Computed values

With r²SCAN, we obtain for In1 O3 Sb1 (space group Pnma) a formation energy of -1.6 eV per atom.